Simulation summary

Compound  Space group  Theory  Atomic volume [Å³ per atom]
Pr5Ta2O12  C2/m  r2SCAN  15
rhombohedral Tl2ZnSnF6  No. 148  r2SCAN  17
orthorhombic SrLaAgTe3  No. 62  r2SCAN+rVV10  33
monoclinic Ba2PbTeO6  No. 12  r2SCAN  16